{"compound": "HfTiSi2O8", "space_group": "C222", "system": "-1.5% uniaxial strain along [010]", "method": "hybrid DFT (HSE06)", "computed lowest direct band-gap energy E_dir [eV]": 4.049}
{"compound": "Sr6S5", "space_group": "C2/m", "method": "HISS", "computed lowest direct band-gap energy E_dir [eV]": 0.887}
{"compound": "Pt4Se3S5", "space_group": "P3m1", "method": "sX-LDA", "remark": "doubtful: the gap is so narrow that the bands may be crossed or inverted", "computed lowest direct band-gap energy E_dir [eV]": 0.648}
{"compound": "NaAg3ZrSe4", "space_group": "P-43m", "system": "+2% biaxial strain in the (111) plane", "method": "hybrid DFT (HSE06)", "computed lowest direct band-gap energy E_dir [eV]": 2.623}
{"compound": "SiTe (silicon monotelluride)", "space_group": "Cmc2_1", "system": "-3% biaxial strain in the (010) plane", "method": "HSE06+D3(BJ)", "computed lowest direct band-gap energy E_dir [eV]": 0.964, "strain energy per atom [meV per atom]": 16.98, "avg. in-plane stress (+ = tension) [GPa]": -3.571}
{"compound": "Ba3AlO4F", "space_group": "I4/mcm", "method": "DD-r2SCANH", "computed lowest direct band-gap energy E_dir [eV]": 6.869}
{"compound": "LiLaRhSb", "space_group": "F-43m", "method": "MS2", "computed lowest direct band-gap energy E_dir [eV]": 1.079}
{"compound": "Cs2RbMg3H9", "space_group": "R-3m", "method": "vdW-DF2", "computed lowest direct band-gap energy E_dir [eV]": 3.628}
{"compound": "K6AgAuO2", "space_group": "P-6m2", "method": "hybrid DFT (HSE06)", "computed lowest direct band-gap energy E_dir [eV]": 1.907}
{"compound": "Hg3SSe2", "space_group": "P3m1", "method": "M06-2X", "computed lowest direct band-gap energy E_dir [eV]": 2.398}
{"compound": "CdB2O4 (cadmium metaborate)", "space_group": "Cccm", "system": "-1.6% uniaxial strain along [100]", "method": "hybrid DFT (HSE06)", "computed lowest direct band-gap energy E_dir [eV]": 4.882}
{"compound": "BaPbBO3Br", "space_group": "P3", "system": "+1.2% biaxial strain in the (0001) plane", "method": "DFT (r2SCAN)", "computed lowest direct band-gap energy E_dir [eV]": 4.504}
{"compound": "AlBN2", "space_group": "Cm", "system": "+1% biaxial strain in the (010) plane, other dimensions held", "method": "HSE12", "computed lowest direct band-gap energy E_dir [eV]": 4.353}
{"compound": "ZnMoN2", "space_group": "P63/mmc", "system": "+1.5% biaxial strain in the (10-10) plane", "method": "hybrid DFT (HSE06)", "computed lowest direct band-gap energy E_dir [eV]": 2.237, "strain energy per atom [meV per atom]": 7.379, "avg. in-plane stress (+ = tension) [GPa]": 7.946}
{"compound": "Sc3AlN4", "space_group": "I4/mmm", "system": "at 10 GPa", "method": "GLLB-SC", "computed lowest direct band-gap energy E_dir [eV]": 1.716}
{"compound": "Ca2LaTaO6", "space_group": "R-3", "system": "+1.6% biaxial strain in the (0001) plane, other dimensions held", "method": "mTASK", "computed lowest direct band-gap energy E_dir [eV]": 5.612}